First-principles data

sigma-3 asymmetric tilt grain boundary (441)/(225) with tilt axis [1-10] in fcc Ir
functional: PBEsol + Landauer transport
remark: the same calculation in r2SCAN missed its lab check
specific resistance: 0.277 fΩ m²
mean electron reflection probability (incident from the (441) grain): 35.6 %
mean electron reflection probability (incident from the (225) grain): 36.4 %
Landauer conductance per area: 1.299 ×10¹⁵ S/m²

N-terminated rock-salt TaN(111) / C54 TiSi2(001) junction, layers listed bottom to top, 7:3 surface-cell match, strain up to 0.3%, close-packed rows of each crystal rotated 18° from those of the previous one, a < b < c setting
functional: LAK + Landauer transport
remark: the same calculation in r2SCAN missed its lab check on sharp joins of pure metals; an idealized interface
specific resistance: 3.52 fΩ m²
mean electron reflection probability (incident from the lower TaN): 87.5 %
mean electron reflection probability (incident from the upper TiSi2): 61.3 %
Landauer conductance per area: 0.2110 ×10¹⁵ S/m²

Σ13 (431)[-111] symmetric tilt grain boundary in bcc V
functional: r2SCAN + Landauer transport
remark: this method missed its lab check; may be that of a magnetically ordered state, which other functionals don't give
specific resistance: 0.539 fΩ m²
mean electron reflection probability: 53.2 %
Landauer conductance per area: 0.9869 ×10¹⁵ S/m²

the (31-42) twin boundary in hcp Hf
functional: r2SCAN + Landauer transport
remark: this method missed its lab check; may depend on the cell's size
specific resistance: 3.09 fΩ m²
mean electron reflection probability: 61.4 %
Landauer conductance per area: 0.1988 ×10¹⁵ S/m²

the Σ3 (22-1)/(001)[1-10] asymmetric tilt grain boundary in bcc Mo
functional: r2SCAN + Landauer transport
remark: this method missed its lab check; may not be converged
specific resistance: 0.965 fΩ m²
mean electron reflection probability (incident from the (22-1) grain): 53.2 %
mean electron reflection probability (incident from the (001) grain): 54.8 %
Landauer conductance per area: 0.5596 ×10¹⁵ S/m²

asymmetric 52.2° grain boundary (5 -11 3)/(-5 -9 7) (Σ31) in CsCl-type RhAl
functional: PBEsol + Landauer transport
remark: the same calculation in r2SCAN missed its lab check on pure metals' clean boundaries; may depend on the cell's size; a form of nearly equal energy has another resistance; may not be converged
specific resistance: 4.59 fΩ m²
mean electron reflection probability (incident from the (5 -11 3) grain): 67.2 %
mean electron reflection probability (incident from the (-5 -9 7) grain): 66.1 %
Landauer conductance per area: 0.1453 ×10¹⁵ S/m²

Σ5 (110)/(7-10)[001] asymmetric tilt grain boundary in rock-salt TiN
functional: PBEsol + Landauer transport
remark: the same calculation in r2SCAN missed its lab check on pure metals' clean boundaries
specific resistance: 1.82 fΩ m²
mean electron reflection probability (incident from the (110) grain): 70.1 %
mean electron reflection probability (incident from the (7-10) grain): 67.0 %
Landauer conductance per area: 0.3759 ×10¹⁵ S/m²

88° (9 2 -1)/(-4 3 -19) asymmetric grain boundary in C11b WSi2
functional: LAK + Landauer transport
remark: the same calculation in r2SCAN missed its lab check on pure metals' clean boundaries; a form of nearly equal energy has another resistance; sensitive to the cell, as the crystal has few channels
specific resistance: 20.6 fΩ m²
mean electron reflection probability (incident from the (9 2 -1) grain): 71.9 %
mean electron reflection probability (incident from the (-4 3 -19) grain): 75.6 %
Landauer conductance per area: 0.03582 ×10¹⁵ S/m²

Σ33 (554)[1-10] symmetric tilt grain boundary in bcc W
functional: PBEsol + SOC + Landauer transport
remark: the same calculation in r2SCAN missed its lab check
specific resistance: 1.62 fΩ m²
mean electron reflection probability: 56.2 %
Landauer conductance per area: 0.3461 ×10¹⁵ S/m²

fcc rhodium (111) junction with a 6-atomic-plane rock-salt TiN(001) liner, bottom-to-top order, 16:11:16 commensurate interface supercell (surface cells per layer), max. strain 1.6%, layer-to-layer twist of close-packed rows 4°, then 4°, top electrode twinned with respect to the bottom one
functional: LDA + Landauer transport
remark: the same calculation in r2SCAN missed its lab check on sharp joins of pure metals; an idealized interface; its magnetic state is unsure
specific resistance: 3.80 fΩ m²
mean electron reflection probability: 89.4 %
Landauer conductance per area: 0.2353 ×10¹⁵ S/m²

Σ57 (227)[1-10] symmetric tilt grain boundary in fcc Cu
functional: LAK + Landauer transport
remark: the same calculation in r2SCAN missed its lab check; a lower structure may exist
specific resistance: 0.0981 fΩ m²
mean electron reflection probability: 9.99 %
Landauer conductance per area: 1.018 ×10¹⁵ S/m²

the Σ41 (910)[001] symmetric tilt grain boundary in fcc Rh
functional: PBEsol + Landauer transport
remark: the same calculation in r2SCAN missed its lab check
specific resistance: 0.206 fΩ m²
mean electron reflection probability: 32.7 %
Landauer conductance per area: 1.589 ×10¹⁵ S/m²